iridium in Fm-3m, #225 (shear plane (110), shear direction [1-10], remaining stresses zero) was studied in r²SCAN, where its distance between the Ir-Ir neighbours that the load stretches most (at 0% shear strain) equals 2.718 Å, its distance between the Ir-Ir neighbours that the load stretches most (at 1.4% shear strain) equals 2.727 Å, its distance between the Ir-Ir neighbours that the load stretches most (at 3.5% shear strain) equals 2.743 Å, its distance between the Ir-Ir neighbours that the load stretches most (at 7% shear strain) equals 2.770 Å and its distance between the Ir-Ir neighbours that the load stretches most (at 10.5% shear strain) equals 2.799 Å.